Calculations on the Os_{i} defect in Si (charge 0, spin 1, about Td symmetry, nucleus: Si with 4 Si at 2.35 to 2.36 Å, 5.95 Å from the atom with the most spin, mean of 12 alike) with r²SCAN on HSE06 geometries (remark: the isotropic part lacks core polarization) yield a Fermi-contact hyperfine coupling a for silicon-29 of -4.59 MHz and a ²⁹Si anisotropic hyperfine parameter b (with A∥ = a + 2b) of -0.43 MHz.

With HSE06, we obtain for the B_{C}–C_{i} pair in 4H-SiC (4H polytype, charge 0, spin 1/2, on the quasi-cubic site of C, about Cs symmetry, nucleus: Si with 4 C at 1.91 to 1.94 Å, 2.49 Å from the atom with the most spin) (remark: this charge is never the stable one; the isotropic part lacks core polarization) a Fermi-contact hyperfine coupling a for silicon-29 of 10.0 MHz and a ²⁹Si anisotropic hyperfine parameter b (with A∥ = a + 2b) of -2.83 MHz.